Simulation summary

Compound & Space group & System & Functional & Remark & Result \\
\hline
YMgAl$_4$ & F-43m & on the lattice of CaMgAl4 & DFT-HSE06 & - & density of states N(E) averaged over approximately E$_F$ ± 0.2 eV 0.466 states/eV per atom \\
Ba$_2$BiTaO$_6$ & R-3 & +1.2% shear strain between [1-100] and [0001] & DFT-r2SCAN & doubtful & conduction-band effective mass 0.50 mₑ \\
Mn$_5$Pt & Cmmm & +2.25% shear strain between [001] and [100] & LDA (VWN) & - & net magnetic moment μ 0.00 μB per atom \\
IrO$_2$ & R-3m & - & rev-vdW-DF2 & - & mean Fermi velocity ⟨v$_F$⟩ 2.330 10⁵ m/s \\
Cs2AuSb & Cmcm & - & PBEsol+D3(BJ) & doubtful: it relaxed to a cell whose proportions differ from the given one's by over 8% & frequency of the lowest Γ-point optical mode (negative values denote imaginary frequencies) 27.44 cm-1 \\
Pb2HfSe4 & I4/mmm & - & DFT-r2SCAN & doubtful & hole eff. mass (directional harmonic avg.) 0.182 mₑ \\
IrRh$_2$Fe$_3$Pt$_2$ & Fmmm & - & DFT-r2SCAN & - & net magnetic moment μ 1.40 μB per atom \\
Zr$_2$S$_2$SeTe & P2$_1$/m & - & PET-OMat-S (machine-learned potential) & doubtful: it relaxed to a cell whose proportions differ from the given one's by over 8% & volume 31.0 Å³/atom \\